First-principles data

PBE0 predicts that NaLiSbNbO6 (space group R3) (remark: doubtful: it includes the strain energy of another functional's geometry) has an energy of mixing from Li2SbNbO6 and Na2SbNbO6 in the R3 structure of 21.53 meV/atom.